Computed values

Calculations on ZrPtS2Se2 (Pm) with PBE yield a hole effective mass m<sub>h</sub>* harmonically averaged over directions of 0.649 m_0.
Calculations on ZrSi<sub>2</sub>O<sub>6</sub> (C222) (-2% [010] uniaxial strain) with PET-OMat-S (machine-learned potential) yield an elastic strain energy of 1.482 meV/atom and a uniaxial stress (tension positive) of -1.317 GPa.